Calculated properties

Compound  System  Theory  Remark  Result
amorphous In-Ga-Zn oxide (In:Ga:Zn = 2:1:1)  H atom (neighbours Zn at 1.85 Å (which has 4 O), In at 2.07 Å (5 O), In at 2.24 Å (5 O); nearest O at 2.85 and 2.85 Å) at an O vacancy holding two H (charge +2; as one H on metal and a hydroxyl; the missing O was bonded to 2 In and 2 Zn; nearest metals Zn at 1.9 Å, In at 2.2 Å, In at 2.2 Å, Zn at 2.6 Å and Zn at 3.5 Å)  LAK on r2SCAN geometries  such values missed their lab check, which had only other elements; a learned potential made the glass  ²H quadrupole coupling constant C_Q 0.030 MHz; ηQ 0.79
low-density a-InGaZnO₄ (ρ = 5.24 g/cm³)  O atom (bonded to 2 Ga and 1 Zn; 3.45 Å from the defect) at interstitial H (charge +1; as a hydroxyl; nearest metals Zn at 2.4 Å, Zn at 2.5 Å, In at 2.7 Å, Ga at 3.5 Å and In at 3.6 Å)  HSE06 on r2SCAN geometries  such values missed their lab check; a learned potential made the glass  C_Q (e²qQ/h) of ¹⁷O -6.05 MHz